Calculations on the copper calcium aluminum selenide CuCaAlSe$_3$ (Cm, monoclinic) with hybrid DFT (HSE06) yield an average nearest-neighbor distance at the 4-coordinate Ca site of 2.838 angstrom. Calculations on Cu$_2$CaSiTe$_3$S (Pc, monoclinic) with DFT (r2SCAN) yield an average nearest-neighbor distance at the 4-coordinate Ca site of 3.049 angstrom.